DFT results

Calculations on BaSbO2Cl [Cmcm] with r²SCAN with HSE06 band edges (remark: only lower bounds) yield a p-type limit of EF − EV of 0.45 eV and an n-type Fermi-level limit below the conduction band edge of 0.78 eV. Calculations on zincblende GaSb with r²SCAN+rVV10 with HSE06 band edges yield a p-type limit of EF − EV of -0.85 eV and an n-type Fermi-level limit below the conduction band edge of -0.12 eV. With r²SCAN with HSE06 band edges, we obtain for SnCuEr3S7 [P6_3] a p-type limit of EF − EV of 0.43 eV and an n-type Fermi-level limit below the conduction band edge of 0.83 eV. Calculations on WSrO4 [P4/nbm] with r²SCAN with HSE06 band edges yield a p-type limit of EF − EV of 1.12 eV. With r²SCAN+rVV10 with HSE06 band edges, we obtain for HgCu2SiTe3S [Cm] a p-type limit of EF − EV of -0.23 eV and an n-type Fermi-level limit below the conduction band edge of 0.38 eV. Calculations on MoWS4 [P-3m1] with r²SCAN+rVV10 with HSE06 band edges (remark: only lower bounds) yield a p-type limit of EF − EV of -2.72 eV. With r²SCAN with HSE06 band edges, we obtain for Al6NaRb2F21 [C2] (remark: only lower bounds; By its imaginary polar vibration the perfect crystal would distort at 0 K, and these numbers are for the undistorted form) a p-type limit of EF − EV of 1.57 eV. With r²SCAN with HSE06 band edges, we obtain for ternary skutterudite Rh2Ge3Se3 a p-type limit of EF − EV of -0.98 eV and an n-type Fermi-level limit below the conduction band edge of 0.21 eV. With r²SCAN+rVV10 with HSE06 band edges, we obtain for AlCdSbS [R3m] a p-type limit of EF − EV of 0.17 eV and an n-type Fermi-level limit below the conduction band edge of 0.06 eV. With r²SCAN with HSE06 band edges, we obtain for TaPtGa [F-43m] a p-type limit of EF − EV of 0.02 eV and an n-type Fermi-level limit below the conduction band edge of -0.04 eV. With r²SCAN with HSE06 band edges, we obtain for SnBeCu2Se4 [I-4] a p-type limit of EF − EV of 0.04 eV and an n-type Fermi-level limit below the conduction band edge of 0.39 eV. With r²SCAN with HSE06 band edges, we obtain for thortveitite-type In2Si2O7 a p-type limit of EF − EV of 1.49 eV and an n-type Fermi-level limit below the conduction band edge of -0.72 eV. With r²SCAN with HSE06 band edges, we obtain for HfMg2O4 [C2/m] (remark: only lower bounds) a p-type limit of EF − EV of 1.74 eV and an n-type Fermi-level limit below the conduction band edge of -0.14 eV. Calculations on Rh2Ti2SbAs [Pm] with r²SCAN with HSE06 band edges yield a p-type limit of EF − EV of -0.21 eV and an n-type Fermi-level limit below the conduction band edge of 0.19 eV. Calculations on GaPSeS3 [P1] with r²SCAN with HSE06 band edges yield a p-type limit of EF − EV of 0.26 eV and an n-type Fermi-level limit below the conduction band edge of 0.64 eV. With r²SCAN with HSE06 band edges, we obtain for monazite-type BiPO4 [P2_1/c] a p-type limit of EF − EV of 1.56 eV. With r²SCAN+rVV10 with HSE06 band edges, we obtain for NaCl-type BaTe a p-type limit of EF − EV of -0.45 eV and an n-type Fermi-level limit below the conduction band edge of -1.51 eV. With r²SCAN with HSE06 band edges, we obtain for BaPd(PO4)2 [C2/m] a p-type limit of EF − EV of 0.05 eV. Calculations on Ba2ZnSb2 [Ibam] with r²SCAN+rVV10 with HSE06 band edges yield a p-type limit of EF − EV of -0.42 eV and an n-type Fermi-level limit below the conduction band edge of 0.05 eV. With r²SCAN+rVV10 with HSE06 band edges, we obtain for K2LiInAs2 [Cmce] a p-type limit of EF − EV of -0.27 eV and an n-type Fermi-level limit below the conduction band edge of -0.07 eV. Calculations on tetragonal KHF2 with r²SCAN with HSE06 band edges (remark: only lower bounds) yield a p-type limit of EF − EV of 0.88 eV and an n-type Fermi-level limit below the conduction band edge of 3.23 eV. Calculations on ZnGeAsP [Cc] with r²SCAN with HSE06 band edges yield a p-type limit of EF − EV of -0.26 eV and an n-type Fermi-level limit below the conduction band edge of 0.44 eV. With r²SCAN with HSE06 band edges, we obtain for rutile SnO2 a p-type limit of EF − EV of 0.57 eV and an n-type Fermi-level limit below the conduction band edge of -2.45 eV. With r²SCAN+rVV10 with HSE06 band edges, we obtain for Li2KAsSe4 [I-42m] a p-type limit of EF − EV of 0.41 eV and an n-type Fermi-level limit below the conduction band edge of 0.00 eV. With r²SCAN+rVV10 with HSE06 band edges, we obtain for orthorhombic SiP2 [Pbam] a p-type limit of EF − EV of 0.18 eV and an n-type Fermi-level limit below the conduction band edge of -0.66 eV. Calculations on Nb2Se9 [P-1] with r²SCAN+rVV10 with HSE06 band edges yield a p-type limit of EF − EV of -0.14 eV. Calculations on HfCa2O4 [Pbam] with r²SCAN with HSE06 band edges yield a p-type limit of EF − EV of 1.48 eV and an n-type Fermi-level limit below the conduction band edge of 0.23 eV. With r²SCAN with HSE06 band edges, we obtain for Lu2O4 [C2/m] (remark: only lower bounds) a p-type limit of EF − EV of -0.06 eV and an n-type Fermi-level limit below the conduction band edge of 3.17 eV. Calculations on WS2 [P-6m2] with r²SCAN+rVV10 with HSE06 band edges yield a p-type limit of EF − EV of -2.97 eV and an n-type Fermi-level limit below the conduction band edge of -0.74 eV. With r²SCAN+rVV10 with HSE06 band edges, we obtain for Ta2Sb2S7 [Imm2] a p-type limit of EF − EV of -0.17 eV. With r²SCAN+rVV10 with HSE06 band edges, we obtain for SnBa3P3 [P2_1/c] a p-type limit of EF − EV of -0.25 eV. Calculations on In6Se7 [P2_1/m] with r²SCAN+rVV10 with HSE06 band edges yield a p-type limit of EF − EV of -0.29 eV and an n-type Fermi-level limit below the conduction band edge of 0.27 eV.